Crystal & Symmetry & Theory & Volume [Å³/atom] \\
\hline
Hf2ZrNi & P4/mmm & PET-OMat-S (machine-learned potential) & 19.2 \\